Within LAK on r²SCAN geometries, an In atom (bonded to 6 O; 3.92 Å from the defect) at an O vacancy (charge +2; the missing O was bonded to 4 In; nearest metals In at 2.5 Å, In at 2.6 Å, In at 2.7 Å, In at 2.8 Å and Ga at 2.9 Å) in non-crystalline In-Ga oxide of metal composition In:Ga = 3:1 (remark: such values missed their lab check, which had only other elements; a learned potential made the glass) is found to have a quadrupole coupling C_Q of ¹¹⁵In of 157 MHz.
Within LAK on r²SCAN geometries, an In atom (bonded to 6 O; 3.35 Å from the defect) at an O vacancy holding two H (charge 0; as two H on metals; the missing O was bonded to 2 Ga and 2 Zn; nearest metals Zn at 1.9 Å, Ga at 2.0 Å, Ga at 2.1 Å, Zn at 2.4 Å and Zn at 3.4 Å) in amorphous In-Ga-Zn oxide (In:Ga:Zn = 1:3:2) (remark: such values missed their lab check, which had only other elements; a learned potential made the glass) is found to have a quadrupole coupling C_Q of ¹¹⁵In of 221 MHz.
Within r²SCAN with semicore states, an In atom (bonded to 6 O at 2.13 to 2.38 Å) in amorphous In2O3 (defect-free, quenched sample 5) (remark: such values missed their lab check, which had only other elements; a learned potential made the glass) is found to have a quadrupole coupling C_Q of ¹¹⁵In of 187 MHz.
Within LAK on r²SCAN geometries, an In atom (bonded to 5 O; to 4 O without the defect; 2.62 Å from the defect) at interstitial H (charge +1; as a hydroxyl; nearest metals Zn at 2.3 Å, Ga at 2.6 Å, In at 2.6 Å, In at 2.7 Å and Ga at 2.9 Å) in amorphous mixed oxide of indium, gallium and zinc in the atomic proportions 2:3:1 (remark: such values missed their lab check, which had only other elements; a learned potential made the glass) is found to have a quadrupole coupling C_Q of ¹¹⁵In of -217 MHz.